(CH3)2NNH2* → N(CH3)2* + NH2* on CH2CHCH2-precovered Ru(0001) (2.9 CH2CHCH2/nm²), 1.02 nm² cell by harmonic transition-state theory on rev-vdW-DF2 (remark: this method missed its lab check on clean surfaces' barriers; any barrier to entering the layer is left out; may be too fast, as any rise to the separated fragments isn't counted) => log10 of the reaction probability per collision from the gas (300 °C, if the layer doesn't block it) -0.1